First-principles data

4H-carborundum, P_Si-F_C associate, 4H polytype, +2 charge state, at the C site with 4 Si neighbors at 1.89 Å and the Si site with 4 C neighbors at 1.89–1.90 Å by DFT (r2SCAN) (remark: such values missed their lab check) => initial-state Si 2p core-level binding-energy shift relative to the perfect crystal, averaged over 2 atoms 2.4 Å from the defect center 1.77 eV, defect-induced change in the 1s binding energy of one carbon atom 2.4 Å from the center of the defect (initial-state model, relative to the perfect crystal) 1.43 eV, defect-induced change in the 2p binding energy of one silicon atom 2.6 Å from the center of the defect (initial-state model, relative to the perfect crystal) 1.58 eV, defect-induced change in the 1s binding energy of one carbon atom 2.6 Å from the center of the defect (initial-state model, relative to the perfect crystal) 1.27 eV, defect-induced change in the 1s binding energy of one carbon atom 2.7 Å from the center of the defect (initial-state model, relative to the perfect crystal) 1.27 eV, initial-state C 1s core-level binding-energy shift relative to the perfect crystal, averaged over 2 atoms 3.0 Å from the defect center 0.91 eV
diamond cubic Si (Fd-3m), In on Si's site next to interstitial H, charge 0 by DFT (r2SCAN) (remark: such values missed their lab check; one k-point can split like atoms by about 0.3 eV; the frozen core may make Si's shifts 10 to 20% too large) => defect-induced change in the 2p binding energy of one silicon atom 3.8 Å from the center of the defect (initial-state model, relative to the perfect crystal) -0.03 eV, initial-state Si 2p BE shift vs. pristine bulk (one atom at 4.2 Å from the defect center, lower-valued of 2 distinct environments there) -0.06 eV, Si 2p BE(defective) − BE(pristine), initial state only, 2-atom mean for the higher-valued of 2 kinds of site at 4.2 Å from the defect centre 0.06 eV, initial-state Si 2p core-level binding-energy shift relative to the perfect crystal, averaged over 2 atoms 4.3 Å from the defect center -0.01 eV, initial-state Si 2p core-level binding-energy shift relative to the perfect crystal, averaged over 2 atoms 4.5 Å from the defect center 0.07 eV, defect-induced change in the 2p binding energy of one silicon atom 5.7 Å from the center of the defect (initial-state model, relative to the perfect crystal) 0.08 eV
α-quartz silicon(IV) oxide (P3221, trigonal), S_O defect, q = 0 by DFT (r2SCAN) (remark: such values missed their lab check; the frozen core may make Si's shifts 10 to 20% too large) => initial-state Si 2p BE shift vs. pristine bulk (one atom at 2.1 Å from the defect center, lower-valued of 2 distinct environments there) -0.01 eV, Si 2p BE(defective) − BE(pristine), initial state only, single atom, higher-valued of 2 kinds of site at 2.1 Å from the defect centre 0.07 eV, defect-induced change in the 2p binding energy of one silicon atom 3.2 Å from the center of the defect (initial-state model, relative to the perfect crystal) 0.02 eV, defect-induced change in the 2p binding energy of one silicon atom 3.5 Å from the center of the defect (initial-state model, relative to the perfect crystal) 0.06 eV, defect-induced change in the 2p binding energy of one silicon atom 4.4 Å from the center of the defect (initial-state model, relative to the perfect crystal) 0.08 eV